According to r²SCAN+rVV10, a neutral Pt vacancy (site 3 of 3) in PtNiSi2 (Pm) (24-atom cell) has a D(E) averaged from about 0.4 eV below to about 0.4 eV above E$_F$ of 0.291 states/eV per atom.
According to rev-vdW-DF2, Sb substituting for Si in YRu2Si2 (I4/mmm) (1 in 10) has a D(E) averaged from about 0.4 eV below to about 0.4 eV above E$_F$ of 0.485 states/eV per atom.
According to PBE+rVV10L, HfTaSe$_2$Te$_2$ (Pm) has a D(E) averaged from about 0.4 eV below to about 0.4 eV above E$_F$ of 0.448 states/eV per atom.
According to PBEsol, WC-type molybdenum monocarbide has a D(E) averaged from about 0.4 eV below to about 0.4 eV above E$_F$ of 0.224 states/eV per atom.